When bikitaite (LiAlSi$_2$O$_6$·H$_2$O) (P1) is calculated with r²SCAN, the rate of change of the band gap with pressure is 78.4 meV/GPa, the theoretical volumetric deformation potential of the energy gap is -4.43 eV, the theoretical dE_g^dir/d ln V is -4.61 eV and the K is 56.5 GPa.

When C$_{22}$H$_{24}$N$_2$O$_8$ (P$\bar{1}$) is calculated with r²SCAN+rVV10 shifted to the HSE06 gap, the refractive index in the long-wavelength limit is 1.78, the electronic contribution to the dielectric constant is 3.17, the index of refraction at 589 nm is 1.88, the long-wavelength birefringence is 0.546, the birefringence at 589 nm is 0.686 and the absorption threshold for vertical transitions at α = 1 μm⁻¹ is 2.69 eV.

We ran r²SCAN+rVV10 on Ce2AuS4 (C2/m) and found that its net magnetic moment μ is 0.00 Bohr magnetons per atom.

When SrRh$_3$B$_2$ (P6/mmm) is calculated with r²SCAN, the unscreened Drude ħω_p is 3.69 eV, the minimum Drude plasma frequency over polarization directions is 3.20 eV, the lowest bulk plasmon energy is 12.66 eV, the plasmonic quality factor −ε$_1$/ε$_2$ at 633 nm is 0.05, the solar absorptance α$_s$ (opaque) is 48 % and the visible transmittance T$_{vis}$ at a film thickness of 10 nm is 31 %.

We ran r²SCAN on Sc$_2$Nb$_3$Ge$_4$ (P2$_1$/c) and found that its Sc 3d partial density of states at the Fermi level per eV per Sc atom is 0.49, its Nb 4d partial density of states at the Fermi level per eV per Nb atom is 0.76, its Ge 4s partial density of states at the Fermi level per eV per Ge atom is 0.006 and its Ge 4p partial density of states at the Fermi level per eV per Ge atom is 0.11.

We ran r²SCAN on ZrMn$_6$Al$_6$ (Imm2) and found that its average Bader charge of Zr is 1.42 e, its average Bader charge of Mn is -0.68 e and its average Bader charge of Al is 0.45 e.

We ran r²SCAN on AcPd$_3$Au$_2$ (P6/mmm) and found that its density of states at the Fermi energy is 0.36 per eV per atom.

When SrRh$_3$Cu$_2$ (P6/mmm) is calculated with r²SCAN, the rhodium 4d occupation number per atom is 8.4, the occupied Rh 4d band center relative to the Fermi level is -2.21 eV, the copper 3d occupation number per atom is 9.7 and the occupied Cu 3d band center relative to the Fermi level is -2.81 eV.